{"compound": "amorphous InGaZnO4 with a low mass density of 5.24 g cm⁻³", "system": "O atom (bonded to 1 In, 1 Ga and 1 Zn; to 1 In, 1 Ga and 2 Zn without the defect; 3.34 Å from the defect) at interstitial H (charge +1; as a hydroxyl; nearest metals In at 2.6 Å, Zn at 2.6 Å, Ga at 2.7 Å, In at 2.8 Å and Zn at 2.8 Å)", "method": "LAK on r²SCAN geometries", "remark": "such values missed their lab check; a learned potential made the glass", "C_Q(¹⁷O) [MHz]": 4.18}